Computed values

crystal, space group, functional, elastic shear modulus [GPa], Young's modulus of elasticity [GPa], Poisson's ratio ν, D_calc [g/cm3], B [GPa], universal elastic anisotropy index, observed
Al₂ZnCa₂, No. 12, r2SCAN, 28.0, 69.9, 0.25, 2.75, 46.1, 0.15, -
Ga₂Ni₄Sr₃, No. 12, r2SCAN, 23.7, 61.3, 0.29, 5.63, 47.2, 1.3, -
SrCrO4, I41/amd, r2SCAN, 20.5, 55.9, 0.36, 3.65, 65.2, 17, "SrCrO4 (monoclinic, P21/c): density 3.9 g/cm³ (288 K)"
Sc2Cu, Pnma, r2SCAN, 32.1, 84.6, 0.32, 4.34, 77.3, 1.3, -
Fe₃MnSi₈, No. 123, r2SCAN, 125, 309, 0.23, 4.99, 188, 0.29, -
NiTa₂Se₆, No. 12, r2SCAN+rVV10, 19.9, 51.4, 0.29, 7.55, 31.6, 6.1, -
La₂NTe, No. 129, r2SCAN+rVV10, 29.0, 75.7, 0.30, 6.61, 63.8, 2.2, -
La2CoGaC, P4/mmm, r2SCAN, 43.9, 112, 0.27, 6.48, 81.6, 1.2, -
Sn₂Au₂Ba₃, No. 12, r2SCAN, 15.1, 39.6, 0.31, 7.08, 34.7, 0.82, -
Laves phase Cu₃Mg₂Si, -, r2SCAN, 72.3, 178, 0.23, 5.29, 110, 0.10, -
Rb2LiVO4, Cmc21, r2SCAN, 9.5, 26.4, 0.38, 3.61, 37.5, 6.9, -
AuPdZr, No. 107, r2SCAN, 61.4, 164, 0.34, 12.2, 165, 1.3, -
Ga₂FeLa₂Ge₄, No. 139, r2SCAN, 38.4, 98.7, 0.29, 6.99, 76.5, 0.01, -
Ga₄AuAg₃Ca₂, No. 115, r2SCAN, 19.4, 53.3, 0.37, 7.14, 68.9, 0.37, -
AuPd₃Y₂Si₄, No. 115, r2SCAN, 57.8, 152, 0.32, 7.75, 137, 0.26, -
MnGeO₃ ilmenite, -, r2SCAN+U, 69.6, 186, 0.33, 5.57, 181, 1.2, "MnGeO3 (orthopyroxene, Pbca): density 4.777 g/cm³ (calculated from lattice constants, X-ray diffraction)"
Pt5AgZn6, Cmmm, r2SCAN, 65.9, 176, 0.34, 14.2, 179, 0.50, -
BaCa2Pt, Cmcm, r2SCAN, 11.6, 29.6, 0.28, 4.84, 20.3, 0.71, -
Mg₄Sr₃Ba₂, No. 164, r2SCAN, 7.9, 20.5, 0.29, 2.82, 16.5, 3.3, -
MoMgBa₂O₆, No. 225, r2SCAN, 81.9, 204, 0.25, 6.14, 134, 0.24, -
ordered ScMg₀.₅Zn₀.₅, No. 123, r2SCAN, 33.2, 84.5, 0.27, 3.56, 61.2, 4.3, -
RhRuO4, P21/c, r2SCAN, 105, 280, 0.33, 7.13, 264, 2.9, -
ScRh2Cu, P4/mmm, r2SCAN, 64.3, 172, 0.34, 9.08, 175, 1.3, -
GaHf₄Si₃, No. 25, r2SCAN, 93.4, 233, 0.25, 10.4, 152, 0.71, -
RuLaSbO, No. 129, r2SCAN, 42.2, 109, 0.29, 7.76, 83.4, 0.84, -
Y2Ni3Si, R-3m, r2SCAN, 60.0, 156, 0.30, 6.84, 127, 0.46, -
SnAuAg₄, No. 38, r2SCAN, 22.0, 61.3, 0.39, 11.2, 95.0, 0.63, -
Zn₃Rh₂Ni₂, No. 12, r2SCAN, 55.1, 150, 0.36, 9.82, 185, 3.4, -
HfScAs₂, No. 166, r2SCAN, 69.8, 173, 0.24, 7.75, 111, 0.81, -
L12 Ir₃Nb, -, r2SCAN, 223, 548, 0.23, 18.8, 339, 0.24, density 18.8 g/cm³ (L12)
NiRh2Sn4, R-3m, r2SCAN, 45.5, 121, 0.33, 8.99, 122, 0.98, -
AlAu₂Mg₃, No. 71, r2SCAN, 29.2, 77.4, 0.33, 7.15, 73.1, 1.0, -